Calculated properties

[a test of r2SCAN+U's magnetic order (no splitting calculated)] lithium vanadium oxide LiV₃O₄ (space group P4₁22, tetragonal): mean altermagnetic spin-splitting energy calculated with the HSE06 hybrid functional = 0.000 eV
[a test of r2SCAN+rVV10's magnetic order (no splitting calculated)] Co₂NBr (space group C2, monoclinic) (remark: not an altermagnet, but too close in energy to one to be ranked): mean altermagnetic spin-splitting energy calculated with the HSE06 hybrid functional = 0.000 eV
[HSE06] Sr3BiMnFeSb2O12 (space group Cc): mean altermagnetic spin-splitting energy calculated with the HSE06 hybrid functional = 0.066 eV
[HSE06] MnSnO3 (space group R3c): mean altermagnetic spin-splitting energy calculated with the HSE06 hybrid functional = 0.037 eV
[a study of an altermagnet's splitting in HSE06 (with r2SCAN+U's k-mesh correction)] zinc iron fluoride ZnFe₂F₈ (space group P4̄, tetragonal) (remark: from a coarse k-mesh): mean altermagnetic spin-splitting energy calculated with the HSE06 hybrid functional = 0.044 eV
[a test of r2SCAN+rVV10's magnetic order (no splitting calculated)] Co2TeBr2 (space group I-4m2): mean altermagnetic spin-splitting energy calculated with the HSE06 hybrid functional = 0.000 eV
[a test of r2SCAN's magnetic order (no splitting calculated)] CaYMnZrO6 (space group Cc) (remark: not an altermagnet): mean altermagnetic spin-splitting energy calculated with the HSE06 hybrid functional = 0.000 eV
[HSE06] scandium molybdenum oxide ScMoO₃ (space group R3c, rhombohedral): mean altermagnetic spin-splitting energy calculated with the HSE06 hybrid functional = 0.031 eV
[HSE06] MnPtO4 (space group Fdd2) (remark: from a coarse k-mesh): mean altermagnetic spin-splitting energy calculated with the HSE06 hybrid functional = 0.053 eV
[HSE06] Co₂O₅As (space group C2/c, monoclinic): mean altermagnetic spin-splitting energy calculated with the HSE06 hybrid functional = 0.064 eV
[HSE06] rubidium nickel chromium telluride Rb₂NiCr₂Te₄ (space group Fmmm, orthorhombic): mean altermagnetic spin-splitting energy calculated with the HSE06 hybrid functional = 0.165 eV
[HSE06] MnBiSiO₅ (space group C2/c, monoclinic): mean altermagnetic spin-splitting energy calculated with the HSE06 hybrid functional = 0.060 eV
[a test of r2SCAN's magnetic order (no splitting calculated)] SrLaCrRuO6 (space group P2): mean altermagnetic spin-splitting energy calculated with the HSE06 hybrid functional = 0.000 eV
[a test of r2SCAN's magnetic order (no splitting calculated)] yttrium chromium sulfide YCrS₃ (space group R3c, rhombohedral): mean altermagnetic spin-splitting energy calculated with the HSE06 hybrid functional = 0.000 eV
[HSE06] Mn₂BeTeF₄ (space group P4̄, tetragonal): mean altermagnetic spin-splitting energy calculated with the HSE06 hybrid functional = 0.427 eV
[HSE06] aluminum vanadium oxide AlV₂O₄ (space group I4₁/amd, tetragonal): mean altermagnetic spin-splitting energy calculated with the HSE06 hybrid functional = 0.212 eV
[a study of an altermagnet's splitting in HSE06 (with r2SCAN+U's k-mesh correction)] Cu2O(SO4) (space group I41/amd) (remark: from a coarse k-mesh): mean altermagnetic spin-splitting energy calculated with the HSE06 hybrid functional = 0.091 eV
[HSE06] NiTeO₃ (space group Pnma, orthorhombic): mean altermagnetic spin-splitting energy calculated with the HSE06 hybrid functional = 0.034 eV
[a study of an altermagnet's splitting in HSE06 (with r2SCAN+U's k-mesh correction)] V₂LiO₂F₂ (space group I4₁md, tetragonal) (remark: from a coarse k-mesh): mean altermagnetic spin-splitting energy calculated with the HSE06 hybrid functional = 0.021 eV
[a study of an altermagnet's splitting in HSE06 (with r2SCAN+U's k-mesh correction)] Cu3V2O8 (space group P21/c) (remark: from a coarse k-mesh): mean altermagnetic spin-splitting energy calculated with the HSE06 hybrid functional = 0.032 eV
[a test of r2SCAN+U's magnetic order (no splitting calculated)] lanthanum vanadium oxide La₁₁V₁₂O₃₆ (space group P1, triclinic) (remark: not an altermagnet): mean altermagnetic spin-splitting energy calculated with the HSE06 hybrid functional = 0.000 eV
[HSE06] MnVI4 (space group Fdd2): mean altermagnetic spin-splitting energy calculated with the HSE06 hybrid functional = 0.045 eV
[a test of r2SCAN+U's magnetic order (no splitting calculated)] NiO (space group P63/mmc) (remark: not an altermagnet): mean altermagnetic spin-splitting energy calculated with the HSE06 hybrid functional = 0.000 eV
[a test of r2SCAN+rVV10's magnetic order (no splitting calculated)] MnCd₄TeSe₄ (space group I4̄, tetragonal) (remark: not an altermagnet): mean altermagnetic spin-splitting energy calculated with the HSE06 hybrid functional = 0.000 eV